Si3Ge (P-4m2) with Al on 2.08% of the Si sites (7.5×10²⁰ cm⁻³), ordered alloy, periodic array of neutral dopants, site beside 2 Si and 2 Ge, at the undoped r2SCAN lattice, site symmetry mm2 by r2SCAN (remark: not checked against measurements; another form is close in energy, and other methods may prefer it) => relative c-axis expansion expected on cell optimization 0.176 %, lattice strain perpendicular to the c axis upon cell relaxation 0.098 %, linear lattice strain per unit dopant concentration 1.64 Å3, calculated band gap change due to dopant-induced lattice strain alone 0.004 eV
4H polytype of SiC (P6₃mc) in which boron occupies 0.781% of the silicon sites (3.8×10²⁰ dopants per cm³), periodic array of neutral dopants, site beside 4 C (hexagonal), at the undoped r2SCAN lattice, site symmetry 3m by r2SCAN (remark: not checked against measurements; another form is close in energy, and other methods may prefer it) => relative c-axis expansion expected on cell optimization -0.053 %, lattice strain perpendicular to the c axis upon cell relaxation -0.092 %, linear lattice strain per unit dopant concentration -2.09 Å3, calculated band gap change due to dopant-induced lattice strain alone -0.002 eV
Te-substituted 4H-SiC (P63mc, 2.78% of C atoms replaced, dopant density 1.3×10²¹ cm⁻³), periodic array of neutral dopants, site beside 4 Si (hexagonal), at the undoped r2SCAN lattice, site symmetry m by r2SCAN (remark: not checked against measurements; another form is close in energy, and other methods may prefer it) => relative c-axis expansion expected on cell optimization 1.001 %, lattice strain perpendicular to the c axis upon cell relaxation 0.971 %, linear lattice strain per unit dopant concentration 7.30 Å3, calculated band gap change due to dopant-induced lattice strain alone 0.000 eV
Sn-substituted 4H-SiC (P63mc, 6.25% of Si atoms replaced, dopant density 3.0×10²¹ cm⁻³), periodic array of neutral dopants, site beside 4 C (hexagonal), at the undoped r2SCAN lattice, site symmetry 3m by r2SCAN (remark: not checked against measurements; another form is close in energy, and other methods may prefer it) => relative c-axis expansion expected on cell optimization 1.059 %, lattice strain perpendicular to the c axis upon cell relaxation 1.030 %, linear lattice strain per unit dopant concentration 3.44 Å3, calculated band gap change due to dopant-induced lattice strain alone 0.001 eV
heavily doped InGaZnO4 (R3m) in which 3.1×10²¹ boron atoms per cm³ replace 25% of the gallium atoms, crystal with Ga and Zn in separate layers, periodic array of neutral dopants, at the undoped r2SCAN lattice, site symmetry 3m by r2SCAN (remark: not checked against measurements) => relative c-axis expansion expected on cell optimization -0.686 %, lattice strain perpendicular to the c axis upon cell relaxation -0.826 %, linear lattice strain per unit dopant concentration -2.54 Å3, calculated band gap change due to dopant-induced lattice strain alone 0.088 eV